Computed values

DD-r2SCAN + one-dimensional multiphonon theory with HSE06 coupling gives the point defect As_Al in α-Al2O3 (R-3c) (total magnetic moment 0 μB for q = 0 and 1 μB for q = -1) (remark: from an extrapolated curve; depends on where the coupling is taken; such values missed their lab check badly, and real capture can be far faster) a direct multiphonon-emission cross section for conduction-band electron capture at 300 K, q = 0 of 7.4e-15 cm².
RPBE predicts that Cu solute at the CSL-matched Mo(110)‖Ti(0001) interface (A = 1.05 nm² per solute, coincidence lattice of 15:14 surface meshes, azimuthal rotation 0.4°, Ti strained by 1.4% and -0.6%) (remark: the same calculation in r2SCAN missed its lab check; an idealized interface, with no sites tried inside the Ti; the partner has distorted; may depend strongly on the coverage; the host has moments that may be an artifact) has a Rice-Wang strengthening energy per solute atom (positive = strengthening, negative = embrittling), solute remaining on the Ti surface of 0.21 eV.
r2SCAN+rVV10 predicts that the reaction ZnEt* → Zn* + Et* (further dissociation; following ZnEt2 → ZnEt* + Et*; the grafted Zn is bonded to one O of the surface) on bare monoclinic ZrO2(-111) (1.33 nm² cell) (remark: not checked against measurements; the saddle may be that of another motion) has an activation energy of 2.17 eV, an Ea,rev of 0.04 eV and an overall barrier height, largest energy difference between any state and a later, higher one of 2.17 eV.
HSE06-D3(BJ)//r2SCAN+rVV10 gives the etch step (*O)SiF3 + HF(g) → *OH + SiF4(g) (HF breaking the last Si-O back bond, with a neighbouring group of the surface as the proton's relay; once the site has reacted with 2 HF) on amorphous SiO2 with a free OH density of 1.4 nm⁻² (initial d(Si-F) = 1.56, 1.57, 1.58 Å and d(Si-O) = 1.59 Å at the reacting Si, 1.59 Å bond broken, cell area 1.45 nm²) (remark: r2SCAN+rVV10 missed its lab check on barriers; a higher saddle may lie on the way; one patch of a glass that a learned potential made; one site of one small amorphous model; the saddle covers only a later part of the step; the surface is metastable, as it has a lower form) a forward barrier from the adsorbed state of 1.86 eV and a ΔETS vs. isolated reactants of 1.44 eV.
HSE06 predicts that Cl_i in a-In2O3 (Fermi energy at EC, chemical potential set by ½Cl2) (remark: a learned potential made the glass; not checked against measurements) has a root-mean-square deviation of the formation energy from its site average, charge -1 of 0.37 eV.
PBEsol on r2SCAN geometries gives Cd diffusing by the vacancy mechanism in AlNi (Pm-3m) (Al-site substitutional–vacancy pair, vacancy also on the Al site) (remark: not checked against measurements; in the lowest pair an atom of Ni has filled the Al vacancy and left its own site empty) a vacancy–solute binding energy, positive for attraction of 0.28 eV.
PBEsol gives the [11-2]-oriented open step on the nitrogen-terminated (111) face of TiN (Fm-3m) (unreconstructed, one layer high, from the vicinal (243) surface with terraces 8.9 Å wide, lowest-energy edge termination in PBEsol at midway chemical potentials, whose least coordinated atom is N with 3 neighbours, with 1 fewer N atom per period than the crystal and its terraces would have, mean over the N atoms with 3 neighbours within 2.53 Å) an atomic shift from the bulk-truncated position perpendicular to the vicinal plane (positive toward the vacuum) of -0.17 Å and a mean bond strain with respect to the bulk crystal of -9.2 %.
HSE06 predicts that As on Ge's site next to N on O's site in rutile GeO2 (P42/mnm) (charge +1, spin 1/2, about Cs symmetry, nucleus: Ge with 5 O at 1.85 to 1.94 Å and 1 N at 1.93 Å, 1.93 Å from the atom with the most spin) (remark: the isotropic part lacks core polarization) has a ⁷³Ge Fermi contact hyperfine interaction of 17.0 MHz and a ⁷³Ge anisotropic hf coupling A_aniso (A∥ = A_iso + 2A_aniso) of 0.48 MHz.
HSE06 on r2SCAN+rVV10 geometries gives zinc blende AlN with B on 4.17% of the cation sites and Lu on 4.17% of the cation sites (stress-free, one quasi-random Al44B2Lu2N48 cell) (remark: this method missed its lab check) a calculated band gap Eg (counting any defect levels) of 4.27 eV.
HISS gives hydrogen interstitial (H_i) in amorphous Ga-Zn oxide with Ga:Zn = 1:5 (structure 2, 150 atoms per cell) (remark: a learned potential made the glass; not checked against measurements) a conduction band minimum minus the (+1/-1) transition level from the lowest formation energy over sites in each charge state (only the hydride included for -1) of -0.15 eV and an energy separation EC − ET for the +1/-1 transition between the lowest-energy sites of the two charge states of -0.15 eV.
HSE06 ΔSCF on r2SCAN geometries predicts that a Zn atom (neighbours O at 1.92, 1.93, 1.93 and 2.25 Å; nearest metal In at 3.23 Å; 2.86 Å from the defect) at interstitial H (charge +1; as a hydroxyl; nearest metals In at 2.5 Å, In at 2.6 Å, Zn at 2.7 Å, In at 2.8 Å and Zn at 2.9 Å) in amorphous In-Zn-O with In:Zn = 2:1 (remark: not checked against measurements; a learned potential made the glass; without the cell's charged background, about 0.2 eV higher per unit of positive charge) has a ΔBE(Zn 2p) relative to the Zn mean in the defect-free film of 0.16 eV.
DD-PBE0 on HSE06 geometries predicts that Mn_Ga-Be_i in wurtzite GaN (charge +1, spin 5/2, about Cs symmetry, nucleus: Ga with 4 N at 1.91 to 2.00 Å and 1 Be at 2.61 Å, 3.49 Å from the atom with the most spin, mean of 2 alike) has a CQ(⁶⁹Ga) of 21.3 MHz and a spin density integrated over the atom's Voronoi cell of 0.006 electrons.
ωB97M-V//ωB97X-D3(BJ) predicts that the gas-phase ligand exchange Ga(CH3)3 + Si(CH3)3(N(CH3)2) → Ga(N(CH3)2)(CH3)2 + Si(CH3)4 (remark: not checked against measurements) has a 298 K reaction enthalpy of -9.1 kJ/mol, a molar Gibbs energy change on reaction at 100 °C and a pressure of 1 bar of 0.9 kJ/mol, a molar Gibbs energy change on reaction at 200 °C and a pressure of 1 bar of 2.8 kJ/mol, a molar Gibbs energy change on reaction at 300 °C and a pressure of 1 bar of 4.6 kJ/mol and a molar Gibbs energy change on reaction at 400 °C and a pressure of 1 bar of 6.2 kJ/mol.
HSE06 on r2SCAN geometries gives an O atom (bonded to 3 In and 1 Ga; 3.50 Å from the defect) at an O vacancy holding two H (charge 0; as two H on metals; the missing O was bonded to 2 Ga and 1 Zn; nearest metals Ga at 1.6 Å, Ga at 2.1 Å, Zn at 2.1 Å, Ga at 3.2 Å and In at 3.5 Å) in amorphous mixed oxide of indium, gallium and zinc in the atomic proportions 10:1:1 (remark: such values missed their lab check; a learned potential made the glass; includes a lasting rearrangement of the glass) a ¹⁷O quadrupolar coupling constant C_Q of -2.78 MHz.
r²SCAN predicts that the point defect Mo_Sn in tetragonal rutile SnO2 (total magnetic moment 1 μB for q = +1 and 2 μB for q = 0) (remark: one charge would lose its carrier to a band; such energies were too low in their lab check) has a vertical defect-to-conduction-band transition energy, initial charge 0 of 0.51 eV and a vertical emission energy for radiative capture of a hole by the defect in charge state 0 of 1.27 eV.
HSE06 on r2SCAN geometries gives an O atom (bonded to 1 In and 1 Ga; to 1 In and 2 Ga without the defect; 3.61 Å from the defect) at an O vacancy (charge +2; the missing O was bonded to 1 In and 2 Ga; nearest metals Ga at 2.1 Å, Ga at 2.2 Å, In at 2.9 Å, In at 3.3 Å and Ga at 3.4 Å) in amorphous In-Ga-O with In:Ga = 1:2 (remark: such values missed their lab check; a learned potential made the glass) a ¹⁷O quadrupolar coupling constant C_Q of 5.10 MHz.
r²SCAN gives an O atom (bonded to 1 Ga and 2 Zn; 3.37 Å from the defect) at an O vacancy with one H 3.9 Å away (charge -1; as H on metal; the missing O was bonded to 3 Ga; the metals nearest to the vacant site are Ga at 1.3 Å, Ga at 1.5 Å, Zn at 1.8 Å, Zn at 3.2 Å and Zn at 3.3 Å) in amorphous Ga-Zn oxide (Ga:Zn = 1:1) (remark: such values missed their lab check; a learned potential made the glass; metals trap two of the electrons) a ¹⁷O quadrupolar coupling constant C_Q of 4.81 MHz and an EFG asymmetry parameter η of 0.37.
HSE06 gives La on Si's site near the interface of Si4O5N2 on Si(001) (1.5 Å into the amorphous Si4O5N2 from interface 2, at a site bonded to 1 N + 3 O) (remark: one site in one model; this method missed its lab check) an effective correlation energy U for defect charge q = 0 of 0.76 eV.
HISS + one-dimensional multiphonon theory with HSE06 coupling predicts that Bi_Si-Sb_Si in diamond cubic Si (total magnetic moment 1 μB for q = +1 and 0 μB for q = 0) (remark: it has rearranged away from the named sites; the pair isn't bound at some charges; one vibration describes it poorly; from an extrapolated curve; near or past the s-wave limit, so it only shows fast capture; such values missed their lab check badly, and real capture can be far faster) has a direct multiphonon-emission cross section for conduction-band electron capture at 300 K, q = +1 of 3.1e-12 cm².
r2SCAN molecular dynamics predicts that a lattice B atom given an initial recoil energy in BN (F-43m) (4 N nearest neighbours, 184-atom supercell at 0 K, initial velocity ~3° from [-1-1-1] and 68° from the vector to one of those neighbours, aimed to miss the N atom 4.7 Å ahead by 0.2 Å) (remark: not checked against measurements) has a threshold displacement energy for any permanent damage of 59.0 eV and an Ed (Frenkel defect, not necessarily of the primary knock-on atom) of 59.0 eV.
r²SCAN gives C_O-In_Hf in monoclinic HfO2 (P21/c) (most stable geometry for each charge state) (remark: the pair may not be bound; its two charges lie on unlike sites or axes; not checked against measurements) a (0/3-) level relative to the valence band maximum of 2.49 eV, a pressure coefficient of ε(0/-3) − EV of 19 meV/GPa and a pressure dependence of the (0/-3) level depth below EC, d(EC − ET)/dP of -14 meV/GPa.
DD-PBE0 on HSE06 geometries predicts that the point defect Y_La in A-La2O3 (charge +1, spin 1/2, about C1 symmetry, nucleus: O with 1 Y at 2.26 Å and 3 La at 2.38 to 2.52 Å, 2.96 Å from the atom with the most spin) has a ¹⁷O A_iso of -6.77 MHz, a ¹⁷O dipolar hyperfine coupling T (A∥ = a_iso + 2T) of -9.91 MHz, an electric quadrupole interaction constant eQV_zz/h of O-17 of -1.57 MHz and a spin density integrated over the atom's Voronoi cell of 0.057 electrons.
r2SCAN-D4//ωB97X-D3(BJ) gives the reactant complex of the gas-phase abstraction Sc(Me-amd)3 + H → Sc(CH3NC(CH2)NCH3)(Me-amd)2 + H2 (doublet; Me-amd: N,N'-dimethylacetamidinate) (remark: not checked against measurements) an enthalpy relative to the separated reactants at 298 K of -12.6 kJ/mol.
r²SCAN gives an extra La atom in amorphous TiB2 (relaxed from the largest voids, mean over sites) (remark: a learned potential made the glass) a Bader charge of La at rest of 1.21 e, a Bader volume of La at its equilibrium site of 17.9 Å3, a magnetic moment of La at its equilibrium site of 0 μ_B and a nearest-neighbor distance of La in the relaxed structure of 2.49 Å.
G0W0@ωB97X-D3(BJ)//ωB97X-D3(BJ) gives gaseous Si2Me6 (name: hexamethyldisilane) (remark: not checked against measurements) an ionization energy of occupied level 9, counted from the highest, degenerate levels grouped of 21.9 eV and an ionization energy of occupied level 10, counted from the highest, degenerate levels grouped of 22.8 eV.
ωB97M-V//ωB97X-D3(BJ) predicts that the gas-phase dissociation VCl3(OtBu)⁺ → VCl2(OtBu) + Cl⁺ (remark: not checked against measurements) has a 0 K dissociation energy of 7.48 eV.
r²SCAN gives the point defect Co_Al in AlSc (Pm-3m) (remark: not checked against measurements) a dissolution energy of Co with elemental bulk Co and Al as reference states of 0.04 eV.
r²SCAN gives Zn2SnO4 (P4122) with 3.12% of the O sites occupied by Cl (1.5×10²¹ cm⁻³) (neutral dopants in a periodic cell, adjacent to 3 Zn and 1 Sn, pure-host r2SCAN lattice, point group 1 at the site, spin-orbit coupling excluded) (remark: the same calculation in HSE06 missed its lab check) a height of the Fermi level above the valence band top of 3.414 eV, an optical band gap widening of 1.402 eV, a m*_opt (electrons) of 0.478 m_e and a Drude plasma frequency of 2.11 eV.
r2SCAN+rVV10 predicts that a shorted capacitor of tetragonal (P4mm) KNbO3 (001) between Au(001) electrodes (16 cation planes thick, ending in NbO2 below and KO above, fcc Au strained to fit the film, abrupt single-domain model, polarized toward the top interface, at the interface that the polarization points toward) (remark: not checked against measurements) has an areal density of K(film)–Au(electrode) contacts of 31.7 per nm², a min. contact length (film K to electrode Au) of 3.05 Å and an average length of interfacial contacts between K atoms of the film and Au atoms of the electrode of 3.77 Å.
HSE06 gives P_Si-Ti_Hf in hafnon (HfSiO4) (charge -1, spin 1, about Cs symmetry, nucleus: Hf with 8 O at 2.12 to 2.31 Å, 3.6 Å from the atom with the most spin) a spin density integrated over the atom's Voronoi cell of 0.006 electrons and a d-orbital spin population in the atom's PAW sphere of 0.006 electrons.
r2SCAN on r2SCAN+rVV10 geometries gives a C atom (bonded to H, 2 C and Hf, and to Mo of the surface) of intact adsorbed HfCp(NMe2)3 on bare Mo(110) (coverage 0.89 per nm²) (remark: partly dissociated, with a bond stretched by over 18%) a net Bader charge of the carbon atom in the ground state of -0.33 e, a QTAIM charge of C in the presence of the core hole, including the hole's charge of -1.21 e and a core-hole-induced increase in the adsorbate's Bader electron count (overestimates CT) of 0.90.
HSE06 on r2SCAN geometries predicts that an O atom (bonded to 1 Ga and 2 Zn; 2.89 Å from the defect) at an O vacancy (charge 0; the missing O was bonded to 2 In and 1 Zn; nearest metals In at 1.8 Å, Zn at 2.0 Å, In at 2.1 Å, In at 3.5 Å and Ga at 3.5 Å) in amorphous mixed oxide of indium, gallium and zinc in the atomic proportions 4:2:3 (remark: such values missed their lab check; a learned potential made the glass; the sign means little, as η is near 1) has a ¹⁷O quadrupolar coupling constant C_Q of 4.12 MHz.